Simulation summary

formula; symmetry; case; method; calculated band gap [eV]; experimental value
orthorhombic Au4Al; Cmmm; (010) slab, 19.5 Å thick layer; r2SCAN meta-GGA; 0.00; bulk Au4Al (P213): band gap 0 eV (a metal, no gap)
orthorhombic Y2GaSi2; Immm; (100) slab, 6.0 Å thick layer; HISS; 0.00; -
RbAgS3; -; thin (001)-oriented layer, thickness ≈ 10 Å, indices referred to the ordered cell, Te substituted for the outermost S; HSE06 hybrid DFT; 2.23; -
orthorhombic RuPdGeSi; Pmn21; (100) slab, 9.4 Å thick layer; LAK; 0.00; -